tetragonal Lu5Ni2Ru4Y in I4/mmm, pressure: 4.5 GPa / r²SCAN / a 4.666 Å / lattice parameter c 19.39 Å / calculated density 11.69 g cm⁻³ / mean distance to the closest neighbouring atom 2.816 Å / shortest center-to-vertex distance in the Lu coordination polyhedron 2.793 Å / d_max from Lu to its first coordination shell 3.299 Å
tetragonal TaW5 in P4/mmm / r²SCAN / a 3.187 Å / lattice parameter c 9.605 Å / calculated density 18.73 g cm⁻³ / mean distance to the closest neighbouring atom 2.754 Å / shortest center-to-vertex distance in the Ta coordination polyhedron 2.792 Å / d_max from Ta to its first coordination shell 2.792 Å